Crystal	Space group	Case	Method	Remark	E<sub>surf</sub> [J m⁻²]
HfPd5	Cmmm	(111) surface	r2SCAN+rVV10	-	2.2
NbCuGa	Amm2	(110) surface	r2SCAN	-	2.1
orthorhombic CoNi intermetallic	Pmma, no. 51	(011)-oriented surface	r2SCAN	-	2.4
monoclinic C<sub>6</sub>H<sub>6</sub>O<sub>8</sub>N<sub>4</sub>F<sub>4</sub>	P2<sub>1</sub>/c, no. 14	(010)-oriented surface	r2SCAN+rVV10	-	0.2
tetragonal ordered Mg<sub>0.25</sub>Zn<sub>0.75</sub>Te	I-42m, no. 121	(001)-oriented surface	r2SCAN+rVV10	-	0.5
cubic HfPd<sub>3</sub> intermetallic	Pm-3m, no. 221	(211)-oriented surface	r2SCAN	-	2.0
rhombohedral K<sub>3</sub>MnCrO<sub>8</sub> (potassium manganese chromium oxide)	R3m, no. 160	(01-15)-oriented surface, nonmagnetic calculation	r2SCAN	-	0.3
NaInSe2	R-3m	(21-34) surface	r2SCAN+rVV10	-	0.5
G-phase Zr<sub>6</sub>Ni<sub>7</sub>Al<sub>16</sub>	-	(100)-oriented surface, nonmagnetic calculation	r2SCAN	-	2.0
monoclinic Co<sub>5</sub>Ga intermetallic	C2/m, no. 12	(100)-oriented surface	r2SCAN	-	2.2
monoclinic Sc<sub>2</sub>V<sub>3</sub>O<sub>8</sub> (scandium vanadium oxide)	C2/m, no. 12	(111)-oriented surface	r2SCAN	-	1.3
GdK3Br6	C2	(100) slab	r2SCAN+rVV10	perhaps lowered by a distortion	0.2